Calculated properties

When missing O atom near the interface of amorphous SiO$_{2}$ with amorphous InGaZnO$_{4}$ (1.3 Å into the amorphous InGaZnO4 from interface 1, total charge +1, reaction: H in the O vacancy → the vacancy + H on a nearby anion) is calculated with r2SCAN + harmonic transition-state theory (remark: one path at one site in one model; the products have a lower arrangement; only H's modes are counted; no tunnelling; not checked against measurements), the kinetic isotope effect on the reverse rate, hydrogen over deuterium (at 125 °C) is 4.5 and the kinetic isotope effect on the reverse rate, hydrogen over deuterium (at 400 °C) is 2.5. When a Si dangling bond (backed by two O and one Si) near the interface of SiO2 on Si(111) (1.4 Å into the amorphous SiO2 from interface 1, total charge +1, reaction: Si-H + H on an anion → bare Si + H2) is calculated with r2SCAN + harmonic transition-state theory (remark: one path at one site in one model; only H's modes are counted; no tunnelling; the same calculation in HSE06 missed its lab check), the kinetic isotope effect on the reverse rate, hydrogen over deuterium (at 125 °C) is 2.4 and the kinetic isotope effect on the reverse rate, hydrogen over deuterium (at 400 °C) is 2.1.